DFT results

Na2PdCl4 (#130) was studied in r2SCAN shifted to the HSE06 gap, where its direct optical absorption onset E_onset at 1 μm⁻¹ equals 3.56 eV, its calculated absorption onset relative to the band gap equals 0.66 eV, its direct optical absorption onset E_onset at 10 μm⁻¹ equals 4.91 eV, its direct contribution to the absorption coefficient at 589 nm equals 0.00 per μm and its ideal solar cell efficiency for a 0.5 μm thick absorber with direct absorption only equals 1.1 %.
K3NaTl2Br6 (#12) was studied in r2SCAN+rVV10 shifted to the HSE06 gap, where its direct optical absorption onset E_onset at 1 μm⁻¹ equals 4.50 eV, its calculated absorption onset relative to the band gap equals 0.14 eV, its direct optical absorption onset E_onset at 10 μm⁻¹ equals 4.94 eV, its direct contribution to the absorption coefficient at 589 nm equals 0.00 per μm and its ideal solar cell efficiency for a 0.5 μm thick absorber with direct absorption only equals 0.0 %.
Within r2SCAN shifted to the HSE06 gap + spin-orbit coupling, Bi2O2(SeO4) (#68) is found to have a direct optical absorption onset E_onset at 1 μm⁻¹ of 3.70 eV, a calculated absorption onset relative to the band gap of 0.65 eV, a direct optical absorption onset E_onset at 10 μm⁻¹ of 4.31 eV, a direct contribution to the absorption coefficient at 589 nm of 0.00 per μm and an ideal solar cell efficiency for a 0.5 μm thick absorber with direct absorption only of 0.8 %.
Li2MgGeCl6 (#146) was studied in r2SCAN shifted to the HSE06 gap, where its direct optical absorption onset E_onset at 1 μm⁻¹ equals 4.91 eV, its calculated absorption onset relative to the band gap equals 0.03 eV, its direct optical absorption onset E_onset at 10 μm⁻¹ equals 5.00 eV, its direct contribution to the absorption coefficient at 589 nm equals 0.00 per μm and its ideal solar cell efficiency for a 0.5 μm thick absorber with direct absorption only equals 0.0 %.